We ran B2GP-PLYP-D3(BJ)//ωB97X-D3(BJ) on gaseous GeH2(PMe3) (name: dihydrido(trimethylphosphine)germanium) (remark: not checked against measurements; the ion is at best metastable) and found that its anion vertical detachment energy (the anion is in loosely held pieces) is 1.23 eV. We ran B2GP-PLYP-D3(BJ)//ωB97X-D3(BJ) on gaseous IrO2Cl2 (name: dichlorodioxoiridium) (remark: not checked against measurements; the double hybrid and the other functionals disagree) and found that its anion vertical detachment energy is 6.61 eV. When gaseous AlF3(OMe2) (name: (dimethyl ether)trifluoroaluminium) is calculated with ωB97M-V//ωB97X-D3(BJ) (remark: not checked against measurements; the ion is at best metastable), the anion vertical detachment energy (the anion is in loosely held pieces) is 2.27 eV. We ran ωB97M-V//ωB97X-D3(BJ) on gaseous CdO (name: cadmium monoxide) (remark: not checked against measurements) and found that its anion vertical detachment energy is 1.87 eV. When gaseous TaHF (name: fluorohydridotantalum) is calculated with ωB97M-V//ωB97X-D3(BJ) (remark: not checked against measurements), the anion vertical detachment energy is 1.28 eV. We ran ωB97M-V//ωB97X-D3(BJ) on gaseous Ni(N2) (name: (dinitrogen)nickel) (remark: not checked against measurements; an electronic state is unsure) and found that its anion vertical detachment energy (the anion is in loosely held pieces) is 0.92 eV. When gaseous SOBr (name: bromooxosulfur) is calculated with ωB97M-V//ωB97X-D3(BJ) (remark: not checked against measurements; a ground state's spin is unsure; spin-contaminated), the anion vertical detachment energy is 3.78 eV. When gaseous HfCpBr (name: bromo(cyclopentadienyl)hafnium) is calculated with PBE0-D3(BJ)//ωB97X-D3(BJ) (remark: not checked against measurements), the anion vertical detachment energy is 0.69 eV. When gaseous HfCl(NH2)3 (name: triamidochlorohafnium) is calculated with r2SCAN-D4//ωB97X-D3(BJ) (remark: not checked against measurements; the ion is at best metastable), the anion vertical detachment energy is 1.06 eV. We ran ωB97M-V//ωB97X-D3(BJ) on gaseous SiHF3 (name: trifluorosilane) (remark: not checked against measurements; the ion is at best metastable) and found that its anion vertical detachment energy is 1.72 eV. When gaseous RhCp(NH3) (name: ammine(cyclopentadienyl)rhodium) is calculated with ωB97M-V//ωB97X-D3(BJ) (remark: not checked against measurements; the ion is at best metastable), the anion vertical detachment energy (the anion is rearranged) is 0.55 eV. When gaseous RuOCl (name: chlorooxoruthenium) is calculated with CCSD(T)//ωB97X-D3(BJ) (remark: not checked against measurements), the anion vertical detachment energy is 3.11 eV. When gaseous Ir(C5Me5)(CO) (name: carbonyl(pentamethylcyclopentadienyl)iridium) is calculated with PBE0-D3(BJ)//ωB97X-D3(BJ) (remark: not checked against measurements), the anion vertical detachment energy is 1.46 eV. We ran ωB97M-V//ωB97X-D3(BJ) on gaseous TiCl3(NHMe) (name: trichloro(methylamido)titanium) (remark: not checked against measurements; unsure, as CCSD(T) disagrees) and found that its anion vertical detachment energy is 2.78 eV. When gaseous HfMe(NMe2) (name: (dimethylamido)(methyl)hafnium) is calculated with PBE0-D3(BJ)//ωB97X-D3(BJ) (remark: not checked against measurements; more diffuse functions might bind the anion more), the anion vertical detachment energy is 0.30 eV. We ran PBE0-D3(BJ)//ωB97X-D3(BJ) on gaseous RuOI (name: iodooxoruthenium) (remark: not checked against measurements; an electronic state is unsure; probably a little low, as the bonds to iodine come out too short) and found that its anion vertical detachment energy is 3.01 eV.